Simulation summary

[r²SCAN-D4//ωB97X-D3(BJ)] the gas-phase dissociation Rh(SiH3)(CO)3 → Rh(SiH3)(CO)2 + CO (remark: not checked against measurements): bond dissociation energy at 0 K = 1.53 eV
[CCSD(T)//ωB97X-D3(BJ)] the gas-phase dissociation SnH3(SH) → SnH3 + SH (remark: not checked against measurements): bond dissociation energy at 0 K = 3.09 eV
[ωB97M-V//ωB97X-D3(BJ)] reaction Ni(CO)(PH₃)(g) → Ni(CO)(g) + PH₃(g) (remark: not checked against measurements): bond dissociation energy at 0 K = 1.42 eV
[ωB97M-V//ωB97X-D3(BJ)] reaction Co(SiH₃)(CO)₃(g) → Co(CO)₃(g) + SiH₃(g) (remark: not checked against measurements; the double hybrid and the other functionals disagree): bond dissociation energy at 0 K = 1.99 eV
[ωB97M-V//ωB97X-D3(BJ)] the gas-phase dissociation EtNH2 → CH2NH2 + CH3, parent molecule: ethylamine (remark: not checked against measurements): bond dissociation energy at 0 K = 3.47 eV
[CCSD(T)//ωB97X-D3(BJ)] the gas-phase dissociation S(OH)(OiPr) → S(OiPr) + OH (remark: not checked against measurements): bond dissociation energy at 0 K = 3.08 eV
[PBE0-D3(BJ)//ωB97X-D3(BJ)] gas-phase dissociation SiMe2Cl → SiMe2 + Cl (remark: not checked against measurements): bond dissociation energy at 0 K = 3.97 eV
[PBE0-D3(BJ)//ωB97X-D3(BJ)] cleavage of the YO–F bond in gas-phase YOF (remark: not checked against measurements): bond dissociation energy at 0 K = 5.79 eV